DFT results

At the ωB97X-D3(BJ) level, gas-phase HCl activation by Co(CO)3 through oxidative addition to yield CoHCl(CO)3 (remark: the path may end in a higher isomer of the product) shows a Hirshfeld charge on the Co in the product of 0.02 e.
According to ωB97X-D3(BJ), the gas-phase oxidative addition CoCp(CO) + SiH2Cl2 → CoH(SiHCl2)Cp(CO) has a Hirshfeld charge on the Co in the product of -0.03 e.
According to ωB97X-D3(BJ), the gas-phase oxidative addition Co(CO)2(NO) + CH4 → CoH(CH3)(CO)2(NO) (remark: spin-contaminated; a species has a lower, rearranged form; the path may end in a higher isomer of the product) has a Hirshfeld charge on the Co in the product of 0.01 e.
At the ωB97X-D3(BJ) level, the gas-phase oxidative addition CoCp(CO) + Si2H6 → Co(SiH3)2Cp(CO) shows a Hirshfeld charge on the Co in the product of -0.06 e.
According to ωB97X-D3(BJ), the gas-phase oxidative addition CoCp(CO) + SiH2Cl2 → Co(SiH2Cl)CpCl(CO) has a Hirshfeld charge on the Co in the product of 0.01 e.